1. β-Ga2O3 (C2/m) with V on 1.67% of the Ga sites (6.3×10²⁰ cm⁻³), periodic array of neutral dopants, site beside 6 O, at the undoped r2SCAN lattice, no spin-orbit coupling: LAK on r2SCAN geometries (remark: not checked against measurements) impurity scattering potential for electrons (rms matrix element times cell volume) at q = 0.56 Å⁻¹ and 0.92 eV from the conduction band edge 38 eV Å³
2. GaN (P63mc) with P on 2.78% of the N sites (1.2×10²¹ cm⁻³), periodic array of neutral dopants, at the undoped r2SCAN lattice, no spin-orbit coupling: TASK on r2SCAN geometries (remark: not checked against measurements) impurity scattering potential for electrons (rms matrix element times cell volume) at q = 0.61 Å⁻¹ and 1.21 eV from the conduction band edge 25 eV Å³
3. ZnO (P63mc) with V on 6.25% of the Zn sites (2.6×10²¹ cm⁻³), periodic array of neutral dopants, at the undoped r2SCAN lattice, no spin-orbit coupling: r2SCAN meta-GGA (remark: not checked against measurements) impurity scattering potential for electrons (rms matrix element times cell volume) at q = 0.60 Å⁻¹ and 1.05 eV from the conduction band edge 25 eV Å³
4. BP (F-43m) at 3.12% C occupancy of the B site (1.3×10²¹ C atoms per cm³), periodic array of neutral dopants, at the undoped r2SCAN lattice, no spin-orbit coupling: LAK on r2SCAN geometries (remark: not checked against measurements) impurity scattering potential for electrons (rms matrix element times cell volume) at q = 0.69 Å⁻¹ and 0.04 eV from the conduction band edge 52 eV Å³
5. MgZnO₂ in space group Pmc2₁ with 3.12% Ce substitution on the Zn sublattice, 6.6×10²⁰ cm⁻³, ordered alloy, periodic array of neutral dopants, at the undoped r2SCAN lattice, no spin-orbit coupling: TASK on r2SCAN geometries (remark: not checked against measurements) impurity scattering potential for electrons (rms matrix element times cell volume) at q = 0.56 Å⁻¹ and 0.78 eV from the conduction band edge 88 eV Å³
6. Zn₂SnO₄ (P₄₁₂₂) with 12.5% W substitution for Sn (1.5×10²¹ cm⁻³), periodic array of neutral dopants, at the undoped r2SCAN lattice, no spin-orbit coupling: LAK on r2SCAN geometries (remark: not checked against measurements; dopant states pin the Fermi level, so the carrier count is an estimate) impurity scattering potential for electrons (rms matrix element times cell volume) at q = 0.81 Å⁻¹ and 1.69 eV from the conduction band edge 44 eV Å³
7. wurtzite CdSe (P63mc) with Cl on 6.25% of the Se sites (1.1×10²¹ cm⁻³), periodic array of neutral dopants, at the undoped r2SCAN+rVV10 lattice, no spin-orbit coupling: HSE06 on r2SCAN geometries (remark: not checked against measurements) impurity scattering potential for electrons (rms matrix element times cell volume) at q = 0.45 Å⁻¹ and 0.98 eV from the conduction band edge 61 eV Å³
8. F-43m SiGe host with lead incorporated at 1.56% of the germanium lattice positions (3.7×10²⁰ cm⁻³), ordered alloy, periodic array of neutral dopants, at the undoped r2SCAN lattice, no spin-orbit coupling: HSE06 on r2SCAN geometries (remark: not checked against measurements) impurity scattering potential for electrons (rms matrix element times cell volume) at q = 0.57 Å⁻¹ and 0.04 eV from the conduction band edge 2 eV Å³
9. 2H-MoS2 (P63/mmc) with O on 6.25% of the S sites (2.3×10²¹ cm⁻³), bulk layered crystal, periodic array of neutral dopants, at the undoped r2SCAN+rVV10 lattice, no spin-orbit coupling: TASK on r2SCAN+rVV10 geometries (remark: not checked against measurements) impurity scattering potential for electrons (rms matrix element times cell volume) at q = 1.14 Å⁻¹ and 0.02 eV from the conduction band edge 15 eV Å³
10. Hf-substituted GaN (P63mc, Ga-site dopant fraction 1.39%, dopant density 6.1×10²⁰ cm⁻³), periodic array of neutral dopants, at the undoped r2SCAN lattice, no spin-orbit coupling: LAK on r2SCAN geometries (remark: not checked against measurements) impurity scattering potential for electrons (rms matrix element times cell volume) at q = 0.40 Å⁻¹ and 0.65 eV from the conduction band edge 52 eV Å³
11. Mo-doped 2H-WSe₂ (P63/mmc) with 4.17% of W sites substituted (6.7×10²⁰ cm⁻³), bulk layered crystal, periodic array of neutral dopants, at the undoped r2SCAN+rVV10 lattice, no spin-orbit coupling: LAK on r2SCAN+rVV10 geometries (remark: not checked against measurements) impurity scattering potential for electrons (rms matrix element times cell volume) at q = 0.64 Å⁻¹ and 0.01 eV from the conduction band edge 11 eV Å³
12. S-doped cubic BN (F-43m) with 6.25% of the N sites substituted (5.3×10²¹ cm⁻³), periodic array of neutral dopants, at the undoped r2SCAN lattice, no spin-orbit coupling: LAK on r2SCAN geometries (remark: not checked against measurements) impurity scattering potential for electrons (rms matrix element times cell volume) at q = 1.74 Å⁻¹ and 0.00 eV from the conduction band edge 14 eV Å³
13. Zn₂SnO₄ (P₄₁₂₂) with 6.25% In substitution for Zn (1.5×10²¹ cm⁻³), periodic array of neutral dopants, site beside 6 O, at the undoped r2SCAN lattice, site symmetry 2, no spin-orbit coupling: TASK on r2SCAN geometries (remark: not checked against measurements; another form is close in energy, and other methods may prefer it) impurity scattering potential for electrons (rms matrix element times cell volume) at q = 0.81 Å⁻¹ and 1.69 eV from the conduction band edge 41 eV Å³
14. cubic ZnS (F-43m) with I on 6.25% of the S sites (1.6×10²¹ cm⁻³), periodic array of neutral dopants, at the undoped r2SCAN lattice, no spin-orbit coupling: HSE06 on r2SCAN geometries (remark: not checked against measurements) impurity scattering potential for electrons (rms matrix element times cell volume) at q = 1.17 Å⁻¹ and 1.21 eV from the conduction band edge 38 eV Å³
15. Cl-doped 2H-WSe₂ (P63/mmc) with 1.56% of Se sites substituted (5.0×10²⁰ cm⁻³), bulk layered crystal, periodic array of neutral dopants, at the undoped r2SCAN+rVV10 lattice, no spin-orbit coupling: r2SCAN on r2SCAN+rVV10 geometries (remark: not checked against measurements) impurity scattering potential for electrons (rms matrix element times cell volume) at q = 1.10 Å⁻¹ and 0.02 eV from the conduction band edge 36 eV Å³
16. crystalline Si₃Ge (P-4m2) with 1.9×10²⁰ cm⁻³ of Sn impurities at 0.521% Si-site occupancy, ordered alloy, periodic array of neutral dopants, site beside 2 Si and 2 Ge, at the undoped r2SCAN lattice, site symmetry mm2, no spin-orbit coupling: LAK on r2SCAN geometries (remark: not checked against measurements; another form is close in energy, and other methods may prefer it) impurity scattering potential for electrons (rms matrix element times cell volume) at q = 0.40 Å⁻¹ and 0.20 eV from the conduction band edge 11 eV Å³
17. anatase TiO₂ (I41/amd) doped with H on 3.12% of the O sites (1.8×10²¹ cm⁻³), periodic array of neutral dopants, at the undoped r2SCAN lattice, no spin-orbit coupling: HSE06 on r2SCAN geometries (remark: not checked against measurements) impurity scattering potential for electrons (rms matrix element times cell volume) at q = 0.66 Å⁻¹ and 0.12 eV from the conduction band edge 10 eV Å³
18. rutile GeO2 (P42/mnm) with W on 4.17% of the Ge sites (1.5×10²¹ cm⁻³), periodic array of neutral dopants, at the undoped r2SCAN lattice, site symmetry mmm, no spin-orbit coupling: r2SCAN meta-GGA (remark: not checked against measurements; another form is close in energy, and other methods may prefer it; dopant states pin the Fermi level, so the carrier count is an estimate) impurity scattering potential for electrons (rms matrix element times cell volume) at q = 0.73 Å⁻¹ and 1.54 eV from the conduction band edge 40 eV Å³
19. crystalline Si₃Ge (P-4m2) with 7.5×10²⁰ cm⁻³ of Pb impurities at 6.25% Ge-site occupancy, ordered alloy, periodic array of neutral dopants, at the undoped r2SCAN lattice, no spin-orbit coupling: LAK on r2SCAN geometries (remark: not checked against measurements) impurity scattering potential for electrons (rms matrix element times cell volume) at q = 0.57 Å⁻¹ and 0.21 eV from the conduction band edge 22 eV Å³
20. Ge-doped ZnO (P63mc, 2.78% of Zn sites substituted, 1.2×10²¹ cm⁻³), periodic array of neutral dopants, at the undoped r2SCAN lattice, site symmetry 3m, no spin-orbit coupling: r2SCAN meta-GGA (remark: not checked against measurements; another form is close in energy, and other methods may prefer it) impurity scattering potential for electrons (rms matrix element times cell volume) at q = 0.60 Å⁻¹ and 1.05 eV from the conduction band edge 110 eV Å³
21. 2H-WSe₂ (P63/mmc) with 6.25% of the Se atoms replaced by S (2.0×10²¹ cm⁻³), bulk layered crystal, periodic array of neutral dopants, at the undoped r2SCAN+rVV10 lattice, no spin-orbit coupling: HSE06 on r2SCAN+rVV10 geometries (remark: not checked against measurements) impurity scattering potential for electrons (rms matrix element times cell volume) at q = 1.10 Å⁻¹ and 0.03 eV from the conduction band edge 3 eV Å³
22. Br-substituted ZnO (P63mc, O-site dopant fraction 1.39%, dopant density 5.9×10²⁰ cm⁻³), periodic array of neutral dopants, at the undoped r2SCAN lattice, no spin-orbit coupling: LAK on r2SCAN geometries (remark: not checked against measurements) impurity scattering potential for electrons (rms matrix element times cell volume) at q = 0.40 Å⁻¹ and 0.54 eV from the conduction band edge 67 eV Å³
23. V-substituted InGaZnO₄ (R3m, 11.1% of the In sublattice, 1.4×10²¹ cm⁻³), crystal with Ga and Zn in separate layers, periodic array of neutral dopants, at the undoped r2SCAN lattice, site symmetry m, no spin-orbit coupling: TASK on r2SCAN geometries (remark: not checked against measurements; another form is close in energy, and other methods may prefer it; the relaxation didn't fully converge) impurity scattering potential for electrons (rms matrix element times cell volume) at q = 0.73 Å⁻¹ and 1.51 eV from the conduction band edge 46 eV Å³
24. InP (F-43m) at 6.25% B occupancy of the In site (1.2×10²¹ B atoms per cm³), periodic array of neutral dopants, at the undoped r2SCAN+rVV10 lattice, no spin-orbit coupling: TASK on r2SCAN geometries (remark: not checked against measurements) impurity scattering potential for electrons (rms matrix element times cell volume) at q = 1.07 Å⁻¹ and 0.81 eV from the conduction band edge 48 eV Å³